DFT results

Formula & System & Functional & Remark & Interfacial N–Ti contact density (N in the film, Ti in the electrode) [per nm²] & Minimum N(film)–Ti(electrode) interatomic distance d_min [Å] & Average N(film)–Ti(electrode) contact distance [Å] & Interfacial Al–Ti contact density (Al in the film, Ti in the electrode) [per nm²] & Minimum Al(film)–Ti(electrode) interatomic distance d_min [Å] & Average Al(film)–Ti(electrode) contact distance [Å] \\
\hline
capacitor stack at 0 V (film: wurtzite Al₀.₈₆Sc₀.₁₄N (0001), both electrodes: Ti (0001)) & 8 cation planes thick, ordered alloy with zigzag chains of the rarer cation, hcp Ti strained to fit the film, single domain, at the interface that the polarization points away from & r2SCAN+rVV10 & not checked against measurements; an interface reacted & 41.1 & 2.00 & 2.15 & 32.9 & 2.56 & 2.89 \\